Computed values

crystal, symmetry, case, functional, remark, result
Ge₂Se₈SiSn, "P2, monoclinic", "gallium substituting for germanium (site 2 of 2), 1 of 8 replaced", HSE06, doubtful: it includes the strain energy of another functional's geometry, substitution energy 0.4 eV
CoIr, "P-6m2, hexagonal", "(11-20) slab, 5.3 Å thick film", PBEsol+SOC, doubtful: it includes the strain energy of another functional's geometry, surface energy 3.1 J/m²
CaPdGa2Ge, I4mm, "(100) surface, 4.1 Å film", HSE06, doubtful, density of states within about 0.2 eV of the Fermi level 0.333 states/eV per atom
NiCu2Al, R3m, "(11-20) surface, 7.9 Å film", HISS, -, work function 4.1 eV
CrMo₂, "P-3m1, trigonal", -, SOGGA, -, formation energy 0.1 eV per atom
Mo₂O₈W, -, "neutral molybdenum vacancy in a sheet, supercell size: 33 atoms", r2SCAN, "doubtful: a missing or small moment may come from starting with too little spin, or none", work function 6.1 eV
Mo₂S₂SeTe, -, "bromine substituting for selenium in a sheet, 1 of 6 replaced", HSE06, doubtful, electron affinity 3.6 eV
Pt₁₃Rh₃, "Amm2, orthorhombic", "neutral rhodium vacancy (next to 11 Pt and 1 Rh), supercell size: 32 atoms", PBEsol, -, density of states within about 0.4 eV of the Fermi level 1.514 states/eV per atom
HfIn₂, -, "(001) film, thickness ~13 Å, Zn replacing the outermost In atoms", PBEsol, -, density of states within about 0.2 eV of the Fermi level 0.549 states/eV per atom
Al₆CrTi, "P4/mmm, tetragonal", -, vdW-DF, -, density of states within about 0.4 eV of the Fermi level 0.465 states/eV per atom; spin polarisation near the Fermi level -8.30 %; largest spin moment on one atom 2.214 μB
Nb5S4, I4/m, "Cl substituting for S, 1 in 12", rMS-RPBEl, -, density of states within about 0.4 eV of the Fermi level 0.489 states/eV per atom
Nb₂PtTi, "P4₂/mmc, tetragonal", -, HSE06, -, density of states within about 0.4 eV of the Fermi level 0.545 states/eV per atom
Ge₂Mo₂Si₈W₃, "C2/m, monoclinic", "(001) slab, 11.4 Å thick film", r2SCAN+D3(BJ)+SOC, -, theoretical band gap 0.0 eV
Pt₃S₂Se₃Te, -, sheet, LDA, doubtful: it includes the strain energy of another functional's geometry, energy of mixing from Pt3S2Se4 and Pt3S2Te4 as such sheets 5.022 meV/atom
CuNiO₂, "I4₁22, tetragonal", -, r2SCAN+rVV10, -, density of states within about 0.4 eV of the Fermi level 0.506 states/eV per atom; energy of mixing from CuO and NiO in the P42/mmc structure 7.016 meV/atom
CoSiTa, "F-43m, cubic", -, HSE06, -, theoretical widest gap near the Fermi level 1.841 eV; theoretical gap between filled and empty levels 1.841 eV
AlGaIr₂MgNiZr₃, "Pm, monoclinic", -, HISS, -, density of states within about 0.4 eV of the Fermi level 0.429 states/eV per atom
Ag₃W₅, "Immm, orthorhombic", "(100) slab, 6.7 Å thick film", PBEsol, "doubtful: the cells may differ in a second way, such as a distortion that only some of them made, so their differences needn't come from the stated change", work function 4.5 eV
Cd₆SSeTe₄, "Cm, monoclinic", "neutral cadmium vacancy (site 5 of 6), 24-atom cell, μi = μi(pure element)", HSE06, doubtful: it includes the strain energy of another functional's geometry, formation energy 3.8 eV
OTiZr₃, "Pm-3m, cubic", "neutral titanium vacancy, 35-atom cell, μi = μi(pure element)", PBEsol, -, formation energy 2.5 eV
spinel FeLu₂S₄, -, "aluminum substituting for iron, 1 of 4 replaced", WC, -, density of states within about 0.4 eV of the Fermi level 0.399 states/eV per atom; spin polarisation near the Fermi level -92.12 %; net spin moment of the cell 11.19 μB; largest spin moment on one atom 3.197 μB
InSSbSe₂, -, "neutral selenium antisite on the indium site in a sheet, 35-atom cell, μi = μi(pure element)", SevenNet-l3i5 (machine-learned potential), -, formation energy 1.4 eV
ZnGa₂Te₄ (zinc gallium telluride), "I-42m, tetragonal", -, PET-MAD-S 1.6 (machine-learned potential), -, formation energy -0.5 eV per atom
KNb₂O₆Sr, "Cmmm, orthorhombic", "carbon substituting for oxygen (site 1 of 2), 1 of 18 replaced", r2SCAN, -, density of states within about 0.4 eV of the Fermi level 0.134 states/eV per atom
ZrCrAlC, P-6m2, "neutral Al vacancy (18-fold site), 32-atom cell, from the pure elements", HSE06, doubtful: it includes the strain energy of another functional's geometry, formation energy 1.8 eV
TaIrO4, C2/m, "(001) surface, 12.7 Å film", r2SCAN+D3(BJ)-ATM, -, surface energy 1.4 J/m²
Au₄Mg₃Y₂, -, "(10-10) film, thickness t ≈ 8 Å (ordered-cell indices), Cu substitution at the outermost Au sites", PBEsol, -, mean distance to the nearest neighbour 2.739 Å; height between the outermost atoms 6.118 Å; distance from a replaced site to the nearest atom of the rest of the film 2.691 Å
Pd5Au2Sb, C2/m, -, TM, -, density of states within about 0.4 eV of the Fermi level 0.459 states/eV per atom
LuO₂P₂YZn₂, "P2/m, monoclinic", -, MACE-MPA-0+D3(BJ) (machine-learned potential), -, volume 16 Å³ per atom
CsCl-type RuSi, Pm-3m, "W substituting for Si, 1 in 16", r2SCAN, -, density of states within about 0.4 eV of the Fermi level 0.368 states/eV per atom
Ag₂Ga₃Sn₃, "C222, orthorhombic", -, AM05, -, density of states within about 0.4 eV of the Fermi level 0.390 states/eV per atom
BiK₂S₄Y, "P2/m, monoclinic", "neutral yttrium vacancy, 32-atom cell, μi = μi(pure element)", HSE06, doubtful: it includes the strain energy of another functional's geometry, formation energy 10.7 eV